Computed values

formula  case  functional  remark  result
hydroxylated wurtzite ZnO(10-10), with 3.0 terminal OH, 3.0 bridging OH and 3.0 H2O per nm²  N atom (in C6H18N3Zr; bonded to 2 C and Zr; one of 3 alike) of the adsorbed product of the step O-H* + Zr(NMe2)4 → O-Zr(NMe2)3* + HNMe2, coverage 0.75 per nm²  PBEsol ΔSCF on r2SCAN+rVV10 geometries  not checked against measurements; the product may have lower forms  core-level N 1s binding-energy shift (relative to N bonded to 2 C and Zr in gaseous Zr(NMe2)4) -0.79 eV
TiN(001)/amorphous Al₂O₃/TiN(001)  O atom (bonded to 3 Al at 1.73 to 1.82 Å; 2.6 Å from the defect's centre; 3.7 Å into the amorphous Al2O3 from the electrode's outer plane) at N on O's site (2.1 Å into the amorphous Al2O3 from the electrode's outer plane) in a stack  LAK ΔSCF on r2SCAN geometries  atoms' shifts narrowly missed their lab check; one small model of the interface; the stack has a lower, rebuilt form  core-level O 1s binding-energy shift (relative to the same atom without the defect) -0.45 eV